Calculated properties

crystal, space group, system, functional, remark, result
MgSnAsP, I212121, (001) surface, "DD-RSH-CAM, as a correction to r2SCAN+rVV10", -, depth of the valence band maximum below the vacuum level from DD-RSH-CAM 5.74 eV; DD-RSH-CAM electron affinity 3.69 eV
ordered Mg0.25Hg0.5Cd0.25S(001) surface, I-42m, -, r2SCAN+rVV10, -, CBM depth below vacuum (semi-local functional) 4.93 eV; ionisation energy I at the semilocal level 6.04 eV
Ti5Hg3, P4/mmm, -, r2SCAN, -, compression modulus 116 GPa
Mg32Pt16AlSn15, Fmm2, -, r2SCAN, -, volume per atom 19.4 Å³/atom
Ti4N5, I4/m, -, r2SCAN+rVV10, -, magnetic moment 0.00 μB per atom
gruzdevite (Cu6Hg3Sb4S12), -, -, HSE06, -, theoretical Eg 1.11 eV
WRh5, Cmmm, N in an interstitial position, r2SCAN, -, binding energy of a single interstitial N atom -1.09 eV; volume change on inserting one N atom 7.7 Å³; change in total magnetization of the cell upon insertion of one N atom 0.00 μB
CuCd4Se5, I-4m2, -, r2SCAN+rVV10, -, particle flatness (Wulff model) 1; mean surface energy of the equilibrium morphology 0.50 J m-2
Er3NiCu2Al3, P-62m, -, r2SCAN, -, compression modulus 95 GPa
Al2CS, I-42d, -, HSE06, -, formation energy per atom -0.67 eV atom⁻¹
Tb2Mg, I4/mmm, -, r2SCAN, 4f moments left out, maximum local moment m_max 0.21 μB; spontaneous magnetization 0.11 T; magnitude of the spin polarisation of the Fermi-level density of states 15 %
NaSi2N3, Cmc21, -, "r2SCAN, with faces that PET-OMat relaxed and DFT didn't", -, "nanoparticle formation energy at a size of 5 nm, from slabs relaxed only with a machine-learned interatomic potential -1.071 eV atom⁻¹"
C14 MgZn2(10-10) surface, -, slab: large, r2SCAN, -, r²SCAN adsorption energy of Cl -2.11 eV; ΔE_ads(OH) at the r²SCAN level -1.68 eV; r2SCAN adsorption energy of Cl relative to that of OH -0.428 eV
TlSr8Al11O24Se2, P-4, -, HSE06, -, magnetic moment 0.00 μB per atom
α-ZnP2O6, C2/c, -, r2SCAN+rVV10, -, magnetic moment 0.00 μB per atom
YU2O7, R-3m, -, r2SCAN, -, compression modulus 188 GPa